Computed values

Ba4AuZn2 [Cmcm] by DFT-r2SCAN -> zz component of the Au electric-field-gradient tensor in its principal axis system -11.2 ×10²¹ V/m², EFG asymmetry parameter η at the Au site 0.03, absolute value of eQV_zz/h at the gold nucleus 149 MHz, highest Au NQR frequency 74.4 MHz
Mg1.75Ni0.25GeO4 [Fd-3m, cubic], random alloy by r²SCAN+U -> mean abs. μ_spin in Ni spheres 1.69 μB
MnAg4Au4 intermetallic [I4/mmm, tetragonal] by r²SCAN+SOC -> Mn orbital moment for magnetization along the c axis 0.005 μB, orbital magnetic moment of manganese with spins along [110] 0.007 μB
BaSrPtGa intermetallic [R3m, rhombohedral] by r²SCAN+rVV10 -> zz component of the Pt electric-field-gradient tensor in its principal axis system 27.8 ×10²¹ V/m², EFG asymmetry parameter η at the Pt site 0.00
FeOF [Pnma, orthorhombic] by r²SCAN+SOC -> Fe orbital magnetic moment (spin quantization axis along b) 0.015 μB, O orbital magnetic moment (spin quantization axis along b) -0.002 μB, orbital magnetic moment of iron with spins along the a axis 0.015 μB, orbital magnetic moment of oxygen with spins along the a axis 0.001 μB
Sr2Hf3O8 (strontium hafnium oxide) [C2/m, monoclinic], Hf vacancy, Wyckoff position 4h (0, 0.26, 0.5) by r²SCAN with HSE06 band edges -> number of unpaired spins in charge state +4 2
chalcopyrite GaAlP2, native Al interstitial, under the most favorable growth conditions for the defect by r²SCAN with HSE06 band edges -> formation energy in the +1 charge state with the Fermi level at the valence band maximum 1.84 eV, formation energy in the 0 charge state with the Fermi level at the valence band maximum 4.08 eV
3R-MoS2 [R3m], S on Mo's site, in the growth that favours it most by r²SCAN+rVV10 with HSE06 band edges -> formation energy in the 0 charge state with the Fermi level at the valence band maximum 3.50 eV, formation energy in the -1 charge state with the Fermi level at the valence band maximum 4.27 eV, formation energy in the -2 charge state with the Fermi level at the valence band maximum 5.64 eV
Tl2RuBrCl5 [Fmm2, orthorhombic] by r²SCAN+SOC -> Ru orbital moment for magnetization along the c axis 0.127 μB, Ru orbital magnetic moment (spin quantization axis along b) 0.126 μB
SnGe2Si [I-42d, tetragonal] by DFT-r2SCAN -> h⁺ polaron eff. mass 0.24 m_e
FrCuMnF6 (francium copper manganese fluoride) [P-1, triclinic] by r²SCAN+U -> E_form -2.59 eV atom⁻¹
La2Au4Zn5 intermetallic [Fmmm, orthorhombic] by DFT-r2SCAN -> absolute value of eQV_zz/h at the gold nucleus 215 MHz, highest Au NQR frequency 110 MHz
ThCuPO [P4/nmm, tetragonal], electrons by r²SCAN+SOC (remark: The undoped crystal's own electrons and holes change the coefficient by 10 μV/K or more up to 10²⁰ per cm³ at 300 K, up to 10²⁰ at 600 K and up to 10²⁰ at 900 K, and the second set's often at heavier doping and lower temperature too. Those values, of which some even have their sign reversed, hang on the overlap, and on giving electrons and holes the same relaxation time. r2SCAN can close a real gap) -> S (900 K, doping 1e+19 cm⁻³) -1 μV K⁻¹
Sc2AuZn intermetallic [Pmmn, orthorhombic] by DFT-r2SCAN -> zz component of the Au electric-field-gradient tensor in its principal axis system 10.1 ×10²¹ V/m², EFG asymmetry parameter η at the Au site 0.46
Pd9Au2Bi intermetallic [P4/mmm, tetragonal] by DFT-r2SCAN -> zz component of the Au electric-field-gradient tensor in its principal axis system 0.87 ×10²¹ V/m², EFG asymmetry parameter η at the Au site 0.00, absolute value of eQV_zz/h at the gold nucleus 11.5 MHz, highest Au NQR frequency 5.75 MHz
SnGe7Te8 [R3m, rhombohedral], In on the Sn site, under the most favorable growth conditions for the defect by r²SCAN+rVV10 with HSE06 band edges -> formation energy ΔEf with the Fermi level at the center of the bandgap 0.21 eV